Computed values

| Formula | Space group | Case | Theory | Remark | Result |
|---|---|---|---|---|---|
| chlorinated m-HfO$_{2}$($\bar{1}$11) with 9.2 Cl/nm² | - | ligand transfer Cl* + CF3COOH → CF3COO* + HCl, which hands CF3COO to a top Hf atom (originally bonded to 4 O and 3 Cl), cell area 1.31 nm² | rev-vdW-DF2//r2SCAN+rVV10 | not checked against measurements; includes the strain of a crowded layer | ΔE$_{ads}$ before reaction (negative if bound) -0.46 eV; energy of reaction from isolated reactants to desorbed products, with the surface in its most stable structure found -0.36 eV |
| gaseous WCl5(OSiMe3)⁻ | - | doublet, anion of: pentachloro(trimethylsiloxo)tungsten | ωB97X-D3(BJ) | - | vibrational zero-point energy 3.332 eV |
| Al at the coherent Rh(111)/Ru(0001) interface | - | one solute atom per 0.75 nm², with Ru strained -0.6% and -0.6% to fit a 1:1 surface-cell match at 0° rotation | DFT (PBEsol) | the same calculation in r2SCAN missed its lab check; an idealized interface, with no sites tried inside the Ru; the conductor would break within itself first | ΔW$_{sep}$ per solute atom (Rice-Wang), solute on the Ru fracture surface, negative for embrittlement 1.20 eV |
| an extra Zn atom in amorphous Ni50Ta50 | - | relaxed from the largest voids, mean over sites | r2SCAN meta-GGA | a learned potential made the glass | Bader effective charge of Zn at the easiest hop's saddle, positive for electron loss -0.37 e; V$_{B}$(Zn) at the TS of the lowest-E$_{a}$ hop 13.2 Å3; local moment on the Zn atom at the top of the lowest migration barrier 0 Bohr magnetons; distance between Zn and the closest neighboring atom at the saddle point of the lowest-barrier jump 2.25 Å |
| C-type La$_{2}$O$_{3}$ | - | Ru$_{i}$ center | r2SCAN meta-GGA | - | nearest-neighbour distance d$_{NN}$ of Ru (neighbour: O), charge +5 1.98 Å; nearest-neighbour distance d$_{NN}$ of Ru (neighbour: O), charge +4 1.98 Å; nearest-neighbour distance d$_{NN}$ of Ru (neighbour: O), charge +3 2.12 Å; nearest-neighbour distance d$_{NN}$ of Ru (neighbour: O), charge +2 2.22 Å; nearest-neighbour distance d$_{NN}$ of Ru (neighbour: O), charge +1 2.24 Å; nearest-neighbour distance d$_{NN}$ of Ru (neighbour: O), charge 0 2.15 Å |
| β-ZrF4(-111) | - | reaction Zr* + 4 F* + H2(g) → Zr vacancy + ZrHF3(g) + HF(g) at a top Zr atom (originally bonded to 6 F), 1.80 nm² cell | RPBE//r2SCAN+rVV10 | r2SCAN+rVV10 missed its lab check on which materials etch | overall reaction energy, normalized per atom removed 2.63 eV |
| 4H-SiC | - | complex formed by a substitutional vanadium impurity at the Si site and a missing C atom, 4H polytype, charge +2, spin 1/2, on the hexagonal site of C and the quasi-cubic site of Si, about Cs symmetry, nucleus: Si with 4 C at 1.88 to 1.91 Å, 3.31 Å from the atom with the most spin | HSE06 hybrid DFT | the isotropic part lacks core polarization | ²⁹Si isotropic hf coupling (A$_{xx}$ + A$_{yy}$ + A$_{zz}$)/3 -26.6 MHz; A$_{dip}$(²⁹Si) (A∥ = A$_{iso}$ + 2A_dip) -2.05 MHz |
| Ge(111), with one H on each top Ge atom | - | etch step (*Ge)SiH(OH)2 + H2O(g) → *GeH + SiH(OH)3(g) (H2O breaking the last Si-Ge back bond), 1.25 nm² cell | r2SCAN+rVV10 | this method missed its lab check on barriers | activation energy E$_{a}$ with respect to the adsorbed reactant state 1.08 eV; E(TS) − E(separated reactants) 0.63 eV; reverse barrier from the adsorbed products 1.63 eV |
| InAs (110) surface, otherwise clean | - | reaction H2(g) + CH3* → H* + CH4(g) (exchange with a surface group; the molecule's H atom bonds to the surface group's C atom, and the rest of the molecule stays on the surface) at a surface In atom, next to an H-covered As atom, in-plane cell area 1.57 nm² | transition-state theory on rev-vdW-DF2//r2SCAN+rVV10 | not checked against measurements | lg(r/s⁻¹) per free surface site, gas → TS, 1 Torr, 400 °C -5.8; lg(r/s⁻¹) per free surface site, gas → TS, 1 Torr, 550 °C -4.2; lg(r/s⁻¹) per free surface site, gas → TS, 1 Torr, 700 °C -3.0 |
| Mo$_{5}$Si$_{3}$ | I4/mcm | structure type W$_{5}$Si$_{3}$, shear plane (010), shear direction [001], other σ$_{ij}$ = 0 | r2SCAN meta-GGA | - | interatomic distance of the most elongated Mo-Si neighbor pair at 17.5% applied shear strain 3.129 Å; interatomic distance of the most elongated Mo-Si neighbor pair at 21% applied shear strain 3.241 Å; interatomic distance of the most elongated Mo-Si neighbor pair at 24.5% applied shear strain 3.352 Å; interatomic distance of the most elongated Mo-Si neighbor pair at 28% applied shear strain 3.460 Å; interatomic distance of the most elongated Mo-Si neighbor pair at 31.5% applied shear strain 3.648 Å |
| regular Si atom (as a self-trapping site) near the interface of amorphous SiO2 on amorphous InGaZnO4 (model 2) | - | distance to interface 2 = 6.1 Å, in a-SiO$_{2}$, O coordination number 4 | HISS | one site in one model; shallow levels aren't counted | most stable charge state over the full E$_{F}$ range of the a-InGaZnO$_{4}$ bandgap 0.00 e |
| non-crystalline In–Ga–Zn oxide with [In]:[Ga]:[Zn] = 3:2:1 | - | 11 O atoms (those within 4 Å of the defect) at interstitial H (charge -1; as H on metal; nearest metals Zn at 1.8 Å, In at 1.8 Å, In at 2.7 Å, Zn at 3.3 Å and Zn at 3.3 Å) | r2SCAN meta-GGA | not checked against measurements; a learned potential made the glass; usually not the lowest form at this charge; without the cell's charged background, about 0.2 eV higher per unit of positive charge | mean initial-state ΔE$_{B}$(O 1s) relative to the same atoms with no defect -0.12 eV |
| clean Cu(111) surface | - | O atom (in C11H10Co2O5; bonded to C; O-C 1.14 Å) of the adsorbed product of the step CCTBA → CO* + C11H10Co2O5* (CCTBA dissociates at its Co-C bond), adsorbate coverage of 1.14 per nm² | r2SCAN on r2SCAN+rVV10 geometries | the product may have lower forms | ground-state partial charge on O from Bader analysis -1.13 e |
| bare silicon (111) in the adatom and rest-atom (2×2) reconstruction | - | surface Si atom (bonded to 3 Si, and to Cl of the adsorbate; 1.2 Å below the adsorbate-free surface's top heavy atom) beside reacted MoO2Cl2 (split into ClMoO2 (on Si) and Cl (on Si)), adsorbate coverage of 0.65 per nm² | r2SCAN on r2SCAN+rVV10 geometries | the real surface's full reconstruction is left out; other products may be lower; less sure, as electrons probably drifted into a level that the hole pulls down | final-state Bader charge of Si, including the core-hole charge -0.63 e |
| amorphous Ga-Zn oxide (Ga:Zn = 5:1) | - | O atom (bonded to 2 Ga and 1 Zn; 2.54 Å from the defect) at interstitial H (charge -1; as H on metal; nearest metals Zn at 1.7 Å, Ga at 1.7 Å, Zn at 2.8 Å, Ga at 3.1 Å and Ga at 3.1 Å) | LAK on r2SCAN geometries | such values missed their lab check; a learned potential made the glass; usually not the lowest form at this charge | ¹⁷O NMR quadrupolar coupling parameter C_Q 5.05 MHz |
| Zn$_{2}$SnO$_{4}$ (P$_{4122}$) with 25% Ge substitution for Sn (3.1×10²¹ cm⁻³) | - | neutral dopants arranged periodically, fixed undoped r2SCAN cell, without spin-orbit interaction | r2SCAN meta-GGA | not checked against measurements | doping-induced shift of the lowest sublevel of the split valence band edge -0.019 eV; spectral weight carried by the lowest component of the split valence band maximum 23 %; shift of the second-lowest VBM sublevel (doped − undoped) 0.029 eV; VBM spectral weight (second split component from the bottom) 51 %; doping-induced energy shift of the 3rd-lowest sublevel of the split valence band edge 0.088 eV; spectral weight of level 3 (third-lowest in energy) of the split valence band edge 23 % |
| B on Si's site near the interface of SiO2 on Si(001) (model 3) | - | 3.5 Å into the Si from interface 1 | TASK | one site in one model; shallow levels aren't counted | stable defect charge state q from VBM to CBM of Si -1 e |
| ZrHfO$_{4}$ | Pc | F$_{O}$-Ti$_{Hf}$ complex, polar orthorhombic phase, Hf and Zr in alternate (001) planes, charge +1, on the O site with 2 Hf at 2.04 to 2.13 Å and 1 Zr at 2.17 Å, atom: Ti with 6 O at 1.87 to 2.25 Å and 1 F at 2.34 Å, part of the defect | HSE06 ΔSCF on r2SCAN geometries | such values missed their lab check, which had only other elements | Ti 2p BE shift referenced to the titanium-on-hafnium defect with charge 0 0.16 eV |
| amorphous In-Ga-Zn oxide (In:Ga:Zn = 3:1:1) | - | In atom (bonded to 5 O; to 6 O without the defect; 2.57 Å from the defect) at an O vacancy (charge 0; the missing O was bonded to 4 In; nearest metals In at 1.8 Å, In at 2.1 Å, In at 2.4 Å, In at 2.6 Å and In at 3.8 Å) | r2SCAN meta-GGA | not checked against measurements; a learned potential made the glass; with the core hole its sign may differ | In 1s binding energy shift without final-state effects, relative to the In average in the defect-free film 0.27 eV; change in the atom's initial-state In 1s binding energy on introducing the defect 0.33 eV |
| zinc blende AlAs | - | B$_{As}$ center, RTA at 300 K, 1×10^20 uncharged defects per cm³, each with 2 unpaired electrons | PBEsol (partly with r2SCAN force constants) + T-matrix and Boltzmann transport | the same calculation in r2SCAN missed its lab check; leaves out scattering by the defect's spin or reorientation; rough, as its electronic state depends on the k-points; sensitive to a small gap between the defect's levels | ν at 50% cumulative κ$_{L}$ 1.4 THz; MFP below which phonons contribute 50% of the lattice thermal conductivity 280 nm |
| lone Br atom on free-standing graphene with a 90°-rotated C-C bond (Stone-Wales defect) | - | - | r2SCAN+rVV10 | r2SCAN+rVV10 missed the one such barrier measured; bonds of the sheet break open | energy of the penetration transition state with respect to the isolated atom 6.54 eV; energy at the penetration saddle point, ½ Br$_{2}$ reference 7.69 eV; ΔE$_{TS}$ (permeation, pristine-sheet adatom reference) 7.28 eV |
| a-InGaO (In:Ga = 2:1) | - | In atom (bonded to 7 O; 3.68 Å from the defect) at an O vacancy holding two H (charge 0; as two H on metals; the missing O was bonded to 1 In and 2 Ga; nearest metals Ga at 1.9 Å, Ga at 2.0 Å, In at 2.5 Å, In at 3.1 Å and In at 3.3 Å) | HSE06 on r2SCAN geometries | such values missed their lab check, which had only other elements; a learned potential made the glass | ¹¹⁵In C_Q 173 MHz |
| Al | Fm$\bar{3}$m | W diffusing by the vacancy mechanism, replacing aluminum, with an aluminum-site vacancy as its partner | RPBE on r2SCAN geometries | the same calculation in r2SCAN missed its lab check on differences between solutes | activation energy of diffusion with equilibrium vacancies 2.90 eV; E$_{a}$ for diffusion at constant c$_{v}$ 2.35 eV |
| amorphous SiO$_{2}$ bearing 2.1 trimethylsiloxy (OSiMe3) groups and 2.1 OH groups per nm² | - | recoil ejection of H from the surface, T = 0 K, cell area A = 1.45 nm², outward recoil ⊥ surface, H bound to 1 surface O, height −3.80 Å relative to the topmost atom | r2SCAN molecular dynamics | not checked against measurements; a learned potential made the glass | estimated asymptotic outward kinetic energy of H for an initial recoil energy of 8.55 eV 1.15 eV; estimated asymptotic outward kinetic energy of H for an initial recoil energy of 9.041 eV 2.19 eV; estimated asymptotic outward kinetic energy of H for an initial recoil energy of 10.11 eV 3.68 eV |